{"formula": "Ti3TaNb", "sg": "C2/m", "case": "(110) surface, 9.6 Å film", "xc": "r2SCAN", "calculated energy gap [eV]": 0.00}